Computed values

Crystal  Symmetry  Method  Remark  Mixing enthalpy with respect to I4/mmm TaNi3 and I4/mmm VNi3 [meV per atom]
TaVNi6  Cmmm  WC  doubtful: it includes the strain energy of another functional's geometry  12.42